| crystal | symmetry | theory | volume [Å³ per atom] |
|---|---|---|---|
| Ag3CuNa2 | P6_3/mmc | DFT (r2SCAN) | 19.3 |